First-principles data

We ran DD-PBE0 on HSE06 geometries on C on O's site next to Mg on Hf's site in HfO2 (space group Pca21) (charge +1, spin 1/2, on the O site with 3 Hf at a mean 2.10 Å, about C1 symmetry, nucleus: Hf with 7 O at 2.10 to 2.29 Å, 2.99 Å from the atom with the most spin) (remark: the electron may be partly the host's own; the isotropic part lacks core polarization) and found that its isotropic ¹⁷⁷Hf hyperfine coupling a is 37.5 MHz and its axial ¹⁷⁷Hf hyperfine coupling b (A∥ = a + 2b) is 1.98 MHz.